1. α-quartz SiO₂(0001) with a silanol number of 9.7 OH/nm² (all geminal), etch step (*O)2SiF2 + H2O(g) + H2O(g) → (*O)SiF2(OH) + *OH + H2O(g) (H2O breaking the Si-O back bond, with a second H2O as the proton's relay), 1.44 nm² supercell: r²SCAN+rVV10 (remark: charges from the smooth valence density) atoms-in-molecules charge on the reacting silicon atom in the transition structure 3.27 e